crystal & symmetry & case & measured & theory & remark & calculated VBM–CBM gap [eV] \\
\hline
Hg3ZnS3Se & Pm, No. 6 & - & - & DFT-r2SCAN & doubtful & 0.2 \\
akimotoite (magnesium metasilicate) & R-3, No. 148 & (10-11) slab, slab thickness = 11.7 Å & bulk MgSiO3 (enstatite, Pbca): band gap 8.8 eV (300 K, normal-incidence specular reflectance) & DFT-PBE & - & 3.5 \\